Simulation summary

amorphous HfO2 with 6.7 OH per nm², reaction SiMe(NMe2)3 → SiMe(NMe2)2* + NMe2* (SiMe(NMe2)3 = tris(dimethylamino)(methyl)silane), 1.19 nm² cell, gas at 10 Pa by transition-state theory on optB88-vdW//r2SCAN+rVV10 (remark: r2SCAN+rVV10 missed its lab check on sticking probabilities; one patch of a glass that a learned potential made; with estimated vibrations) => base-10 logarithm of the unimolecular rate constant from the adsorbed state in s⁻¹ at 250 °C -4.1
Si(111):H with a single H on every topmost Si atom, C atom (in C9H24HfN3; bonded to 3 H and C; one of 3 alike) of the adsorbed product of the step Si-H* + Hf(NEtMe)4 → Si-Hf(NEtMe)3* + HNEtMe, coverage 0.87 per nm² by PBEsol ΔSCF on r2SCAN+rVV10 geometries (remark: not checked against measurements; the product may have lower forms) => C 1s core-level shift vs. C bound to 3 H and another C in gas-phase TEMAH -0.31 eV
a-InGaZnO (In:Ga:Zn = 1:1:4), Zn atom (bonded to 6 O at 2.03 to 2.44 Å), defect-free, quenched sample 3 by r2SCAN meta-GGA (remark: such values missed their lab check; a learned potential made the glass) => nuclear quadrupole coupling constant C_Q of ⁶⁷Zn 14.6 MHz, asymmetry ηQ of the quadrupole coupling tensor 0.73
hydroxylated ZrO₂(1̄11) in the monoclinic phase, with 4.5 bridging OH/nm², reaction O-H* + Ru(tmm)(CO)3 → O-Ru(CO)3(tmm·H)* (Ru(tmm)(CO)3 = tricarbonyl(trimethylenemethane)ruthenium) at a full inhibitor layer of acetic acid (bound by AcOH + OH* → C2H3O2* + H2O; 4.5 per nm²), less one molecule per cell,, 1.33 nm² cell, gas at 10 Pa by transition-state theory on ωB97M-V//r2SCAN+rVV10 (remark: not checked against measurements; with estimated vibrations) => base-10 logarithm of the unimolecular rate constant from the adsorbed state in s⁻¹ at 250 °C -6.6